Simulation summary

DFT-PBE run on tetragonal NbCoNiSi2 (I-4m2), (100) face, 7.1-Å-thick slab finished: work function Φ = 4.66 eV
rev-vdW-DF2 run on HfNbS4 (P2/m), sheet, 1 layer (remark: doubtful) finished: electronic density of states near the Fermi level (within about 0.2 eV) = 0.424 states/eV per atom